Computed values

With vdW-DF-cx, we obtain for rhombohedral Sr₂OsGa in No. 160 (remark: doubtful) a mean magnitude of the group velocity on the Fermi surface of 3.362 10⁵ m/s. With revTPSS, we obtain for monoclinic SnGe₃Se₃Te in No. 6 a hole effective mass (harmonic mean over directions) of 0.378 m0. With PET-OMat-S (machine-learned potential), we obtain for rhombohedral MgZn₃S₂Te₂ in No. 160 a ΔEf of -0.65 eV/atom. Calculations on monoclinic SrCaLaTaO₆ in No. 8 with r²SCAN yield a wavenumber of the lowest-lying optical phonon at the Brillouin zone centre (negative if imaginary) of 13.84 cm⁻¹. Calculations on trigonal Ga₂BP₃ in No. 156 with revTPSS yield a calculated E_gap of 0.81 eV. Calculations on orthorhombic Cu₃PS₄ in No. 31 (ε_biax = -0.5% in the (010) plane) with PBEsol yield a wavenumber of the lowest-lying optical phonon at the Brillouin zone centre (negative if imaginary) of 66.20 cm⁻¹. Calculations on SrY3Zn2 in P4/mmm (on the lattice of SrCa3Zn2) with r²SCAN (remark: doubtful) yield a c-axis Drude plasma frequency of 2.689 eV. With PBEsol, we obtain for Pb3HgSeTe3 in Amm2 (remark: doubtful: the gap is so narrow that the bands may be crossed or inverted) a calculated minimum direct energy gap of 0.417 eV. Calculations on LuAlNb2O8 in Cm with PBEsol yield a B0 of 159 GPa. With PBEsol, we obtain for trigonal Ge₃N₄ in No. 159 (-1.2% uniaxial deformation along [11-20]) an E(ε) − E(0) of 1.338 meV atom⁻¹ and an axial stress under uniaxial loading (tensile positive) of -2.789 GPa. Calculations on monoclinic TaCr₂S₆ in No. 12 with r²SCAN yield a mean density of states in a window of roughly ±0.4 eV centred on EF of 0.420 states/eV per atom, an electron spin polarization in an energy window around EF of 69.23 % and a maximum local spin moment of 2.691 Bohr magnetons. With r²SCAN, we obtain for tetragonal K₂MgGeSe₄ in No. 121 (ε_biax = +3.6% in the (110) plane, all other strains zero) an E(ε) − E(0) of 13.59 meV atom⁻¹ and a mean biaxial stress (tension positive) of 2.056 GPa.